When CsCaCO₃F (P6̄2m, no. 189) is calculated with hybrid DFT (HSE06), the calculated largest gap near E_F is 6.384 eV and the calculated gap between the highest occupied and lowest unoccupied levels is 6.384 eV.
When a neutral Pd vacancy (site 3 of 4) in PtPd₉Au₂ (P4/mmm, no. 123) (24-atom cell, chemical potentials of the pure elements) is calculated with r²SCAN+SOC (remark: doubtful: it includes the strain energy of another functional's geometry), the formation energy is 1.1 eV.
We ran PET-OMat-S (machine-learned potential) on Rh substituting for Pt in PtCu3 (Pm-3m) (1 in 8) and found that its substitution energy is 0.7 eV.
We ran hybrid DFT (HSE06) on an O-for-N substitution (site 3 of 4) in In₃N₂P (P1, no. 1) (1 of 8 replaced) and found that its calculated gap between the highest occupied and lowest unoccupied levels is 0.000 eV.
When HfOsAs (P6̄2m, no. 189) is calculated with DFT (PBEsol), the mean atomic volume is 16 A^3/atom.
When the (110) surface of MgZrPtAg (F-43m) (9.3 Å film) is calculated with EAM (force field), the specific surface energy is 1.4 J/m².
When HfPdGe (Pnma, no. 62) is calculated with PET-OMat-S+D3(BJ) (machine-learned potential), the incompressibility is 165 GPa.
We ran hybrid DFT (HSE06) on the InGa₃BP₅(112̄0) surface (R3m, no. 160) (d_slab = 5.7 Å) and found that its mean NN distance is 2.224 Å, its extent of the slab's atomic coordinates along the surface normal is 4.708 Å and its minimum atomic pair distance r_min is 1.795 Å.